Task: estimate the r2SCAN on r2SCAN+rVV10 geometries result for intact adsorbed ZnEt2 on hydroxylated (-111) face of monoclinic-phase ZrO2 bearing 4.5 bridging OH groups per square nanometer (coverage 0.75 per nm²) (remark: a bond of the surface opens).
Answer: ΔE_vac (adsorbate-covered minus adsorbate-free surface) 0.10 eV

Q: What does r2SCAN on r2SCAN+rVV10 geometries give for the adsorbed product of the step O-Sb(OEt)2* + H2O → O-Sb(OH)(OEt)* + EtOH (earlier: Sb(OEt)3 binds at O-H and loses OEt as EtOH) on α-cristobalite SiO2(101) surface with 4.9 single silanol groups per nm² (coverage 0.61 per nm²) (remark: the product may have lower forms)?
A: The ΔE_vac (adsorbate-covered minus adsorbate-free surface) is -0.57 eV.

Q: What does r2SCAN on r2SCAN+rVV10 geometries give for the adsorbed product of the step H2 → H* + H* (H2 dissociates at a bond to H) on bare (0001) surface of α-Al2O3 (coverage 0.73 per nm²) (remark: the product may have lower forms)?
A: The ΔE_vac (adsorbate-covered minus adsorbate-free surface) is 0.47 eV.

Task: estimate the r2SCAN on r2SCAN+rVV10 geometries result for reacted SiH2Cl2 (split into Cl2H2OSi (with OH from the slab, with no bond to the surface) and H (on Ge)) on (2×1)-reconstructed Ge(100) surface with one Ge–OH and one Ge–H per dimer, all Ge–OH on the same side of the row (coverage 0.78 per nm²) (remark: other products may be lower).
Answer: ΔE_vac (adsorbate-covered minus adsorbate-free surface) 0.03 eV

Q: What does r2SCAN on r2SCAN+rVV10 geometries give for reacted MeOH (split into CH3O (on Hf) and H (on O)) on bare amorphous HfO2 (coverage 0.84 per nm²) (remark: one small patch, and a learned potential made the glass; other products may be lower)?
A: The ΔE_vac (adsorbate-covered minus adsorbate-free surface) is -0.31 eV.